DFT results

[GGA-PBEsol] Fe9AlGa2 [Immm]: average distance from Al to its 8 nearest neighbors = 2.455 angstrom
[r²SCAN] Zn2GeSiAs4 [I-4]: mean atomic volume = 22.0 Å³ per atom